Simulation summary

With HSE03+SOC, we obtain for a 2D slab of HfTeSe4 (C2/m) (3-layer stack) an electron affinity of 4.7 eV.

Calculations on a sheet of HfSnPtS6 with WC yield an electron affinity of 5.1 eV.

With mBEEF, we obtain for the (001) surface of SrAg2GeS4 (I222) (d_slab = 7.6 Å) an electron affinity of 3.7 eV.

With WC, we obtain for the (110) surface of Sr2SnO4 (Cmce) (d_slab = 10.4 Å) an electron affinity of 2.9 eV.

Calculations on a 2D slab of PbMnBr4 (P2/m) (2-layer stack) with r²SCAN+D3(BJ) yield an electron affinity of 3.6 eV.

Calculations on the (110) surface of MgSnN2 (I-42d) (d_slab = 5.1 Å) with TPSS yield an electron affinity of 4.1 eV.

Calculations on the (11-20) surface of CaMgCu2P2 (P-3m1) (5.9 Å film) with DFT (PBEsol) yield an electron affinity of 3.9 eV.

Calculations on the (110) surface of In6PSb5 (C2/m) (d_slab = 7.9 Å) with SG4 yield an electron affinity of 3.9 eV.

With WC, we obtain for the (010) surface of Sr2Bi2O2Te3 (C2/m) (8.5 Å film) an electron affinity of 3.3 eV.

Calculations on a 2D slab of NbSe2Cl2 (P-1) (1L nanosheet) with rev-vdW-DF2 yield an electron affinity of 4.4 eV.

With DFT (PBEsol), we obtain for the (010) surface of Ga2BP3 (Cm) (d_slab = 10.9 Å) an electron affinity of 5.0 eV.

Calculations on the (100) surface of AuTlS2 (P4/mbm) (d_slab = 7.4 Å) with HISS+SOC yield an electron affinity of 4.6 eV.

With DFT (LDA), we obtain for the (110) surface of Mn2As2O7 (C2/m) (10.4 Å film) (remark: not the ground state) an electron affinity of 4.5 eV.

With hybrid DFT (HSE06), we obtain for a 2D slab of MnTeMoO6 an electron affinity of 4.6 eV.

With hybrid DFT (HSE06), we obtain for the (10-10) surface of LiCl (P6_3/mmc) (d_slab = 12.3 Å) an electron affinity of 1.5 eV.

Calculations on the (110) surface of Ca2Nb2O7 (C2/m) (d_slab = 5.5 Å) with sX-LDA yield an electron affinity of 3.0 eV.